{"formula": "the gas-phase dissociative electron attachment e⁻ + In(SiMe3)Cl2 → In(SiMe3)Cl + Cl⁻", "xc": "ωB97M-V//ωB97X-D3(BJ)", "remark": "not checked against measurements", "thermodynamic threshold energy at 0 K [eV]": 0.42}
{"formula": "one P atom replacing one Si atom 0.5 Å under the Si-terminated (112) face of MoSi2 in its tetragonal form", "xc": "rev-vdW-DF2", "remark": "this method missed its lab check on pure metals", "E_form(P_Si) with respect to PH3(g) − 3/2 H2(g) and solid Si [eV]": -0.75, "ΔE_seg (this site minus the equivalent site at 4.4 Å depth) [eV]": -0.43}
{"formula": "tetragonal Sn6Ru4Y", "sg": "No. 121", "case": "r2SCAN structure", "xc": "r²SCAN + Boltzmann transport with a constant mean free path", "remark": "this method missed its lab check", "ordinary Hall coefficient for B ∥ a and ωcτ ≪ 1 at 295 K (RH < 0 for electrons) [×10⁻¹⁰ m³/C]": 3.31, "low-field ordinary Hall coefficient RH at 295 K for B ∥ c [×10⁻¹⁰ m³/C]": 8.38, "ordinary RH at 295 K (low-field limit, directional average, negative if electron-like) [×10⁻¹⁰ m³/C]": 5.00}
{"formula": "decomposition of adsorbed SiClI3 to adsorbed SiI3 and adsorbed Cl on silicon-terminated TiSi(210) (indexed with b < c < a)", "xc": "harmonic transition-state theory on r²SCAN+rVV10//rev-vdW-DF2", "remark": "the same calculation in rev-vdW-DF2 missed its lab check on barriers; an earlier saddle may be higher; it probably has a faster way to split; no saddle was found on the path", "log10 of the reaction probability per incident gas molecule at 300 °C": 0.0}
{"formula": "amorphous phase of In-Ga-Zn-O with 1:1:4 cation stoichiometry", "case": "Zn atom (bonded to 3 O and 1 H; to 4 O without the defect; 1.73 Å from the defect) at an O vacancy holding one H (charge +1; as H on metal; the missing O was bonded to 1 Ga and 2 Zn; nearest metals Ga at 1.7 Å, Zn at 1.9 Å, Zn at 2.9 Å, Ga at 3.4 Å and Zn at 3.4 Å)", "xc": "r2SCAN", "remark": "not checked against measurements; a learned potential made the glass; without the cell's charged background, about 0.2 eV higher per unit of positive charge; with the core hole its sign may differ", "initial-state Zn 1s binding energy relative to the average for zinc in the defect-free film [eV]": 0.81, "initial-state contribution to the Zn 1s binding energy shift, referenced to the same atom with no defect present [eV]": 0.99}
{"formula": "gas-phase reaction SiH2Cl2 + HF → SiH2FCl + HCl", "xc": "transition-state theory on CCSD(T)//PBE0-D3(BJ)", "remark": "not checked against measurements; the barrier from the reactants' complex may be much higher", "log10 of the reaction frequency per molecule (s⁻¹) in 100 Pa of co-reactant at 200 °C": -9.3, "log10 of the reaction frequency per molecule (s⁻¹) in 100 Pa of co-reactant at 300 °C": -7.1, "log10 of the reaction frequency per molecule (s⁻¹) in 100 Pa of co-reactant at 400 °C": -5.6}
{"formula": "α-cristobalite SiO2(101) with 4.9 single silanols per nm²", "case": "reaction O-SiH3* + H2O2 → O-SiH2(OH)* + H2O (oxidant's insertion; following O-H* + SiH3(NiPr2) → O-SiH3* + HNiPr2; the grafted Si is bonded to one O of the surface), 1.63 nm² cell", "xc": "rev-vdW-DF2//r²SCAN+rVV10", "remark": "not checked against measurements", "adsorption energy prior to reaction, negative for binding [eV]": -0.65, "ΔE_rxn from the separated reactants to the separated products [eV]": -4.78, "reaction energy from separated reactants to adsorbed products, before desorption [eV]": -5.24, "ΔE_des of the gaseous product [eV]": 0.46}
{"formula": "bare anatase TiO2(101)", "case": "F atom (in F5Mo; bonded to Mo; F-Mo 1.85 Å) of reacted MoF6 (split into F5Mo (on O and Ti) and F (on Ti)), coverage 0.86 per nm²", "xc": "HSE06 ΔSCF on r²SCAN+rVV10 geometries", "remark": "not checked against measurements; other products may be lower", "chemical shift ΔEb of the fluorine 1s binding energy relative to fluorine bonded to molybdenum in MoF6 vapour [eV]": -2.78}